Computed values

Within r²SCAN with spin–orbit coupling + Boltzmann transport with a constant mean free path, rutile PtO2 [P42/mnm] (r2SCAN structure) (remark: the same calculation in r2SCAN missed its lab check; it has a gap, or nearly one, in some functional, so may be no metal; the lattice has imaginary phonons at 295 K in one or more functionals; a component's sign depends on the scattering that is assumed) is found to have an ordinary Hall effect (OHE) coefficient in a weak a-axis magnetic field at 295 K (negative for electrons) of -25.8 ×10⁻¹⁰ m³/C, an ordinary Hall coefficient R_0 in the low-field limit (T = 295 K, H ∥ c, negative for electrons) of -1.82 ×10⁻¹⁰ m³/C and a 295 K ordinary Hall coeff. (low field, avg. over directions, − for electrons, + for holes) of -17.8 ×10⁻¹⁰ m³/C. aminated m-HfO₂(001) (initially 3.8 μ-NH₂ nm⁻² and 3.8 μ-OH nm⁻²) at an adsorbed HF coverage of 1.9 nm⁻² (1.05 nm² supercell) was studied in r²SCAN+rVV10 (remark: a rebuilt layer, which a real surface needn't reach; the starting surface has a lower form), where its mean atoms-in-molecules (AIM) charge by Bader partitioning for added F with Hf coordination number 2 equals -0.78 e and its mean bonded F-Hf interatomic distance, added F attached to 2 Hf equals 2.155 Å. Within ωB97M-V/C-PCM//B3LYP-D4, H₂SO₄ + Si(OH)(OSiH₃)₃ → H₂O + Si(OSiH₃)₃(OS(O)₂(OH)) in aqueous solution (1 M undissociated species in pure water, implicit solvent only) (remark: checked against only a few measurements) is found to have a G(products) − G(reactants) at 25 °C of 17.3 kJ/mol. Within PBE0-D3(BJ)//ωB97X-D3(BJ), gaseous AlMe2(OMe) (name: methoxodimethylaluminium) (remark: not checked against measurements; the ion is at best metastable) is found to have an adiabatic EA of 0.00 eV and a vertical electron detachment energy of the anion of 0.77 eV. a 5-atom Rh cluster on bare β-Si3N4(0001) (lowest heaped or upright form) was studied in r²SCAN+rVV10 (remark: the surface is metastable, as it has a lower form), where its minimum intra-cluster Rh-Rh bond length equals 2.38 Å, its d_min(N_surf) equals 1.97 Å, its net Bader charge of the cluster equals -0.45 e, its Hirshfeld-partitioned net spin moment on the supported cluster equals 0.6 Bohr magnetons and its E_adh (vs. isolated cluster at its as-adsorbed geometry, positive if bound) equals 16.48 eV. Within r²SCAN + T-matrix and Boltzmann transport, an arsenic atom occupying a gallium lattice site in ZnInGaO₄ [R3m] (modeled as ordered, 1 x 10^20 defects per cm^3 of charge +2, ignoring phonon scattering by free carriers, mean over all directions) (remark: this method missed its lab check on dopants that give free carriers; the defect's scattering is probably a little low; the real, disordered material conducts heat much less well; probably a little high, from the phonon mesh) is found to have a reduction in lattice thermal conductivity at 300 K of 9.7 % and a defect-induced thermal resistivity at 300 K of 4.3 m K/kW. the reaction MoO2(acac)2(g) + 2 SiH4(g) → Mo(s) + 2 Hacac(g) + 2 SiO(g) + 3 H2(g) (Hacac: acetylacetone (enol), acac: acetylacetonate) was studied in r²SCAN+rVV10//rev-vdW-DF2 (remark: this method missed its lab check, putting depositions too far uphill), where its electronic contribution to the reaction energy equals 3.78 eV, its reaction free energy ΔG(T = 200 °C, p_i = 1 bar for each gas) equals 0.99 eV, its reaction free energy ΔG(T = 300 °C, p_i = 1 bar for each gas) equals 0.43 eV and its reaction free energy ΔG(T = 400 °C, p_i = 1 bar for each gas) equals -0.13 eV. A surface Si atom (bonded to 3 Si, and to Cl of the adsorbate; 1.5 Å below the adsorbate-free surface's top heavy atom) beside reacted BCl3 (split into BCl2F (with F from the slab, with no bond to the surface) and Cl (on Si)) on F-terminated Si(100)-(2×1) (one F per dimer atom) (surface coverage 0.85 nm⁻²) was studied in r²SCAN ΔSCF on r²SCAN+rVV10 geometries (remark: its lab check passed, but had no case like this; other products may be lower), where its E_B(Si 2p3/2) (adsorbate-free surface E_vac = 0, calibrated to one experimental line) equals 106.41 eV, its Si 2p3/2 relative binding energy (substrate line set to zero) equals 0.87 eV, its Si 2p3/2 BE shift from the substrate line (initial-state part only) equals 0.61 eV and its screening component of the substrate-referenced silicon 2p3/2 binding-energy shift equals 0.26 eV. an interstitial O atom at the Σ5 (210)[001] symmetric tilt boundary of L1₂ Al₃Sc (1 solute atom per 1.12 nm²) was studied in r²SCAN (remark: not checked against measurements), where its E_seg,min (bulk interstitial reference in Al₃Sc, negative = bound) equals -0.72 eV. Within PBE0-D3(BJ)/SMD//B3LYP-D4, H₂PO₄⁻-mediated Si–N bond breaking in the SiF₃-N(SiH₃)₂ cluster model of silicon nitride in water (3 additional explicit H₂O, etchant at 1 mol L⁻¹, associative reaction path) (remark: this method missed its lab check; the vibrations don't confirm a saddle) is found to have a ΔG (separated reactants → TS5, H transfer, T = 25 °C) of -6.3 kJ/mol. the reaction Mo(OH)* → MoO* + H* on Si-terminated tetragonal MoSi2(112) was studied in harmonic transition-state theory on RPBE//rev-vdW-DF2, where its base-10 logarithm of the forward reaction rate constant in s⁻¹ at 200 °C equals -0.5, its base-10 logarithm of the forward reaction rate constant in s⁻¹ at 300 °C equals 1.7, its base-10 logarithm of the forward reaction rate constant in s⁻¹ at 400 °C equals 3.3 and its log10 of the reverse rate constant in s⁻¹ at 300 °C, per site at unit coverages equals 0.2. Within LAK on r²SCAN geometries, an In atom (bonded to 6 O at 2.08 to 2.39 Å) in amorphous In-Ga-Zn oxide (In:Ga:Zn = 4:2:3) (defect-free, quenched sample 3) (remark: such values missed their lab check, which had only other elements; a learned potential made the glass) is found to have a QCC C_Q for In-115 of -310 MHz. Within a collision-limit estimate on ωB97M(2)//PBE0-D3(BJ), the gas-phase reaction Hf(CH2SiMe3)(NMe2)3 → Hf(NMe2)3 + CH2SiMe3 (remark: not checked against measurements) is found to have a log₁₀ of the upper-bound high-pressure-limit rate coefficient in s⁻¹ at 200 °C of -18.3, a log₁₀ of the upper-bound high-pressure-limit rate coefficient in s⁻¹ at 300 °C of -11.5 and a log₁₀ of the upper-bound high-pressure-limit rate coefficient in s⁻¹ at 400 °C of -6.7. Within PBEsol on r²SCAN geometries, a disordered bcc Mo₀.₇₅Nb₀.₂₅ alloy slipped on (110) by half the Burgers vector 1/2[11̄1] (segregation not included) (remark: not checked against measurements) is found to have a generalized stacking fault energy (GSFE) of 1548 mJ/m². CHCC(a) → CH(a) + C2(a), θ-CuAl₂(001), Al termination was studied in harmonic transition-state theory on r²SCAN+rVV10//rev-vdW-DF2 (remark: the same calculation in rev-vdW-DF2 missed its lab check on barriers), where its log10 of the reverse rate constant in s⁻¹ at 300 °C, per site at unit coverages equals 1.4. Within binary-encounter-Bethe (BEB) theory on Hartree-Fock orbitals with an ωB97M-V threshold, gaseous SiF3 (name: silicon trifluoride) (remark: not checked against measurements; may be wrong, to judge by measurements) is found to have an electron-impact total ionization cross section (TICS) at 12 eV of 0.0874 Å², an electron-impact total ionization cross section (TICS) at 15 eV of 0.260 Å², an electron-impact total ionization cross section (TICS) at 20 eV of 0.602 Å², an electron-impact total ionization cross section (TICS) at 30 eV of 2.13 Å², an electron-impact total ionization cross section (TICS) at 50 eV of 3.88 Å² and an electron-impact total ionization cross section (TICS) at 70 eV of 4.64 Å². Within scalar-relativistic r²SCAN, a free pair of neutral titanium and cesium atoms (most stable electronic state found) is found to have an excitation energy from the lowest to the next electron configuration found at 2.6 Å of 0.15 eV and an excitation energy from the lowest to the next electron configuration found at 2.8 Å of 0.26 eV. Interstitial nitrogen in wurtzite ZnO (charge +2, spin 1/2, about Cs symmetry, nucleus: O with 1 N at 1.33 Å and 3 Zn at 2.15 to 2.20 Å, 1.33 Å from the atom with the most spin) was studied in r²SCAN on HSE06 geometries (remark: this charge is never the stable one), where its oxygen-17 quadrupole coupling constant (QCC) equals -11.1 MHz and its spin density integrated over the atom's Voronoi cell equals 0.159 electrons. Sb (single atom) / free-standing pristine 1L 1H-MoSe₂ (as adsorbed, periodic sheet model with 81 atoms) was studied in r²SCAN+rVV10, where its top filled electronic level, measured from the vacuum level on the side where the atom sits equals -5.31 eV and its LUMO energy relative to the vacuum level on the atom's side equals -4.00 eV. Within r²SCAN+rVV10, (1-ethyl-1,4-cyclohexadiene)(ethylbenzene)ruthenium adsorbed on a full inhibitor layer of acetic acid (bound by AcOH + OH* → C2H3O2* + H2O; 0.7 per nm²) on methylated a-SiO₂ (SiOCH model) with 2.8 Si-CH₃ and 1.4 OH per nm² (surface cell area 1.45 nm²) (remark: crowded by its periodic images; one patch of a glass that a learned potential made; the slab may have a lower form) is found to have a d_min(H_molecule–Si_surface) of 2.93 Å, a vertical position of the precursor's Ru atom relative to the topmost non-hydrogen atom of the unperturbed layer, positive above of 1.3 Å and a Q_Bader(adsorbate) of 0.01 e. Within RPBE//rev-vdW-DF2, an adlayer of acac on Ni(111) (1.32 nm² cell, acac: acetylacetonate) (remark: not checked against measurements) is found to have a coverage-dependent average formation energy per adsorbate, θ = 0.8 nm⁻², relative to CH₄, H₂O and H₂ in the gas phase of 6.89 eV, a coverage-dependent average formation energy per adsorbate, θ = 1.5 nm⁻², relative to CH₄, H₂O and H₂ in the gas phase of 6.97 eV, a coverage-dependent average formation energy per adsorbate, θ = 2.3 nm⁻², relative to CH₄, H₂O and H₂ in the gas phase of 7.08 eV, a coverage-dependent average formation energy per adsorbate, θ = 3.0 nm⁻², relative to CH₄, H₂O and H₂ in the gas phase of 7.23 eV, a coverage-dependent average formation energy per adsorbate, θ = 3.8 nm⁻², relative to CH₄, H₂O and H₂ in the gas phase of 7.50 eV and a coverage-dependent average formation energy per adsorbate, θ = 4.5 nm⁻², relative to CH₄, H₂O and H₂ in the gas phase of 7.83 eV. C₆H₄NO₂⁻ binding to [Cu(H₂O)₄]⁺ in water to give [Cu(C₆H₄NO₂)(H₂O)] with release of 3 H₂O (ligand, in any protonation state: picolinate) was studied in r²SCAN-D4/SMD//B3LYP-D4 with 12 explicit outer waters (remark: the same calculation in ωB97M-V/SMD missed its lab check; the method's mean absolute error on like measurements is 1.9 log units), where its log K for binding at 25 °C equals 8.0. Within HSE06, a fluorine atom occupying an oxygen lattice site in alpha-quartz GeO₂ (lowest formation energy configuration for each q) (remark: not checked against measurements) is found to have a ΔV_rel (q = +1, E_F = E_V) of -1.6 Å^3, a charge-state +1 relaxation volume, Fermi level pinned to the conduction band edge of 7.4 Å^3, a ∂E^f/∂ε_biax, (001) plane, tensile ε > 0, q = +1, E_F = VBM of 17 meV/%, a strain derivative of the defect formation energy for uniaxial stress along [100] (tensile strain positive), charge state +1, E_F at the VBM, minimum over defect orientations of -2 meV/% and a strain coefficient of the formation energy (tension positive) for uniaxial loading along [100] with free lateral relaxation, most positive over orientations, charge +1, Fermi level at E_V of 12 meV/%. Within HSE06 on r²SCAN geometries, an O atom (bonded to 2 In, 1 Ga and 1 Zn; 3.51 Å from the defect) at interstitial H (charge +1; as a hydroxyl; nearest metals Ga at 2.4 Å, Zn at 2.7 Å, Zn at 2.8 Å, Zn at 2.9 Å and Ga at 3.0 Å) in a-In–Ga–Zn–O with cation ratio In:Ga:Zn = 3:1:1 (remark: such values missed their lab check; a learned potential made the glass) is found to have a C_Q(¹⁷O) of 1.15 MHz.